First-principles data

rhombohedral Ba2 O6 Sr1 Te1 [R-3], La dopant on a Sr site / r²SCAN with HSE06 band edges / number of unpaired electrons in the +1 charge state: 0.00 / number of unpaired electrons in the 0 charge state: 1 / number of unpaired electrons in the -1 charge state: 0.00
monoclinic KNiGa2(PO4)3·2H2O(110) surface [C2/c], top layer O, then H, a half-occupied layer of O and P / r²SCAN+U / filled surface-state position with respect to the VB maximum: 1.04 eV / onset of empty surface states below the bulk CB edge: 1.14 eV / direction-averaged surface stress (tensile positive): 1.2 N/m
rhombohedral Ba2 Ni2 Rh1(0001) surface [R-3m], top layer Ba, then Ni / r²SCAN+rVV10 / cleavage energy per unit area: 42.6 meV Å⁻² / direction-averaged surface stress (tensile positive): -0.3 N/m
YAG (Y3Al5O12) [Ia-3d], Mo dopant on an Al site, site 16a at 0 0 0 / r²SCAN with HSE06 band edges (remark: further charges may be stable) / (3+/2+) charge transition level above the VBM: 1.81 eV / (3+/2+) charge transition level below the CBM: 4.44 eV / (2+/+) charge transition level above the VBM: 2.68 eV / (2+/+) charge transition level below the CBM: 3.57 eV / (+/0) charge transition level above the VBM: 3.64 eV / (+/0) charge transition level below the CBM: 2.62 eV
sinoite (Si2N2O), Si vacancy complexed with the O vacancy / PBE0 (remark: v_Si can rearrange into a lower defect) / binding energy of the complex for V_O^0 + V_Si^0 → (V_O–V_Si)^0 (energy cost of separating the pair): 3.10 eV / binding energy of the complex for V_O^0 + V_Si^- → (V_O–V_Si)^- (energy cost of separating the pair): 3.67 eV
monoclinic Cu1 Y1 Zn1(20-1) surface [C2/m], top layer Y, then Zn / r2SCAN meta-GGA / direction-averaged surface stress (tensile positive): 1.1 N/m
cubic ordered Ge0.125Si0.875 [P-43m], B dopant on a Ge site, in the growth that favours it most / r²SCAN with HSE06 band edges / formation energy ΔEf with the Fermi level at the center of the bandgap: 0.76 eV
FexNi1−xSi (x = 0.5) [P213], random-alloy phase / r2SCAN meta-GGA / atomic volume: 10.8 Å³/atom
cubic S4 Sc2 Zn1 [Fd-3m], S vacancy / HSE06 hybrid DFT (remark: further charges may be stable) / (2+/+) charge transition level above the VBM: 1.50 eV / (2+/+) charge transition level below the CBM: 0.07 eV / (+/0) charge transition level above the VBM: 1.55 eV / (+/0) charge transition level below the CBM: 0.02 eV
cuprite Cu2O, N hopping between interstitial positions, charge state -1 / RPA+ on r²SCAN's orbitals (remark: At the lowest form the closed shell isn't the lowest electronic state; In HSE06 the form with 2 unpaired electrons is 0.26 eV lower, and its own barrier is 1.32 eV; r2SCAN's gap at that k-point is only 0.48 eV in one structure, and the RPA is unsure at small gaps; this method missed its lab check) / E_mig for diffusion in three dimensions: 1.43 eV
orthorhombic Mn1 Na5 O4(110) surface [Pmn21], top layer Na, then Na and O / r²SCAN+U / site-projected magnetic moment of the outermost Mn atoms: 3.16 μB
H-type La2Si2O7, Zr dopant on a La site, site 2i at 0.24 0.72 0.35, in the growth that favours it most / r²SCAN with HSE06 band edges (remark: further charges may be stable) / defect formation energy of the +1 charge state for EF at the valence band edge: -2.79 eV / defect formation energy of the 0 charge state for EF at the valence band edge: 2.06 eV / defect formation energy of the -1 charge state for EF at the valence band edge: 7.95 eV / defect formation energy of the -2 charge state for EF at the valence band edge: 13.74 eV / defect formation energy of the -3 charge state for EF at the valence band edge: 20.10 eV